{"compound": "trigonal Sn₅Ga₄Hf₁₂B₁₂", "space_group": "P321, #150", "method": "DFT (r2SCAN)", "G [GPa]": 110, "elastic modulus [GPa]": 266}
{"compound": "K5In(CN2)3", "space_group": "P1", "method": "r2SCAN+rVV10", "G [GPa]": 12, "elastic modulus [GPa]": 33}
{"compound": "rhombohedral GaFe", "space_group": "R3̄m, #166", "method": "DFT (r2SCAN)", "G [GPa]": 53, "elastic modulus [GPa]": 140}
{"compound": "tetragonal Pt₃Ni₂", "space_group": "I4/mmm, #139", "method": "DFT (r2SCAN)", "G [GPa]": 99, "elastic modulus [GPa]": 261}
{"compound": "orthorhombic NiMgSi", "space_group": "Pnma, #62", "method": "DFT (r2SCAN)", "G [GPa]": 61, "elastic modulus [GPa]": 156}
{"compound": "Ca2YAgAsBr5", "space_group": "P3m1", "method": "r2SCAN+rVV10", "G [GPa]": 12, "elastic modulus [GPa]": 30}
{"compound": "triclinic YLa₃Si₄O₁₃", "space_group": "P1̄, #2", "method": "DFT (r2SCAN)", "G [GPa]": 47, "elastic modulus [GPa]": 122}
{"compound": "HgBe2Te3", "space_group": "Imm2", "method": "r2SCAN+rVV10", "G [GPa]": 30, "elastic modulus [GPa]": 75}
{"compound": "monoclinic SnZn₉S₁₀", "space_group": "C2, #5", "method": "DFT (r2SCAN)", "G [GPa]": 28, "elastic modulus [GPa]": 75}
{"compound": "SbB4As3O16", "space_group": "R3", "method": "DFT (r2SCAN)", "G [GPa]": 23, "elastic modulus [GPa]": 55}
{"compound": "triclinic TcNb₇ScCuO₂₁", "space_group": "P1, #1", "method": "DFT (r2SCAN)", "G [GPa]": 86, "elastic modulus [GPa]": 226}
{"compound": "orthorhombic La₂Te₃", "space_group": "Fddd, #70", "method": "r2SCAN+rVV10", "G [GPa]": 15, "elastic modulus [GPa]": 39}
{"compound": "tetragonal HfCa₂O₄", "space_group": "P4₁22, #91", "method": "DFT (r2SCAN)", "G [GPa]": 46, "elastic modulus [GPa]": 123}
{"compound": "tetragonal ZnMg₁₄O₁₅", "space_group": "I4/m, #87", "method": "DFT (r2SCAN)", "G [GPa]": 130, "elastic modulus [GPa]": 310}
{"compound": "monoclinic AlN₂H₅F₂", "space_group": "Pc, #7", "method": "r2SCAN+rVV10", "G [GPa]": 43, "elastic modulus [GPa]": 106}
{"compound": "triclinic Ti₁₅Zn₁₇N₃₂", "space_group": "P1, #1", "method": "DFT (r2SCAN)", "G [GPa]": 52, "elastic modulus [GPa]": 142}
{"compound": "trigonal Be₆BN₄", "space_group": "P3̄m1, #164", "method": "DFT (r2SCAN)", "G [GPa]": 108, "elastic modulus [GPa]": 278}
{"compound": "monoclinic Ti₇CeO₁₆", "space_group": "Cm, #8", "method": "DFT (r2SCAN)", "G [GPa]": 47, "elastic modulus [GPa]": 128}
{"compound": "tetragonal CdHg₂MgS₄", "space_group": "I4̄2m, #121", "method": "r2SCAN+rVV10", "G [GPa]": 15, "elastic modulus [GPa]": 42}
{"compound": "orthorhombic Al₂Ni₈Si", "space_group": "Cmmm, #65", "method": "DFT (r2SCAN)", "G [GPa]": 103, "elastic modulus [GPa]": 267}
{"compound": "orthorhombic Ag₃Y₃Ba₂NaTe₉", "space_group": "Cmcm, #63", "method": "DFT (PBEsol)", "G [GPa]": 17, "elastic modulus [GPa]": 43}
{"compound": "cubic Ag₃Ga₂As₃O₁₂", "space_group": "Ia3̄d, #230", "method": "DFT (r2SCAN)", "G [GPa]": 50, "elastic modulus [GPa]": 133}
{"compound": "FeSi-type OsSi", "method": "DFT (r2SCAN)", "G [GPa]": 88, "elastic modulus [GPa]": 233}
{"compound": "cubic LaRa₂SbO₆", "space_group": "Fm3̄m, #225", "method": "DFT (r2SCAN)", "G [GPa]": 63, "elastic modulus [GPa]": 162}